Calculated properties

hybrid DFT (HSE06) run on BiCuF6 in R-3 finished: calculated VBM–CBM gap = 3.78 eV
r2SCAN+U+rVV10 run on MnI2 in Pnma finished: largest site-resolved magnetic moment = 4.61 μB, Js = 0.00 T, energy gain of the FM state over the most stable alternative spin configuration = -14 meV per magnetic atom [lab value: MnI2 (hexagonal, P-3m1): ordered moment 4.6 μB (for Mn, neutron diffraction)]
DFT (r2SCAN) run on KTeF7 in Cmcm finished: calculated density = 2.49 g/cm3, cohesive energy Ec = 3.37 eV per atom
DFT (r2SCAN) run on TaNi6Al in P4/mmm finished: energy relative to competing phases = -14 meV atom⁻¹, total density of states (TDOS) at EF = 0.13 per eV per atom
r2SCAN+rVV10 run on LiMnGeF7 in Pnn2 finished: calculated smallest direct band-gap energy Eg,dir = 2.72 eV
DFT (PBE) run on Cr3RhN in Pm-3m finished: largest site-resolved magnetic moment = 1.42 μB, Js = 0.16 T, magnitude of the spin polarization at the Fermi level = 18 %, energy gain of the FM state over the most stable alternative spin configuration = -52 meV per magnetic atom
DFT (r2SCAN) run on YSc2Hf6 in C2/m, nonmagnetic calculation finished: volume = 23.6 Å³ per atom
r2SCANh run on LaScS3 in Pnma finished: calculated VBM–CBM gap = 2.73 eV
r2SCANh run on CsFeO2 in Ima2 finished: magnetic moment = 0.00 μ_B/atom
DFT (r2SCAN) run on K2PtAs2 in Pnma finished: calculated density = 4.41 g/cm3, energy relative to competing phases = 13 meV atom⁻¹, cohesive energy Ec = 3.24 eV per atom
r2SCAN+U run on Ag3Ni2F7 in Imm2 finished: largest site-resolved magnetic moment = 1.74 μB, Js = 0.00 T, energy gain of the FM state over the most stable alternative spin configuration = -6 meV per magnetic atom
DFT (PBE) run on EuH2 in Pnma finished: formation energy from the elements = -0.58 eV per atom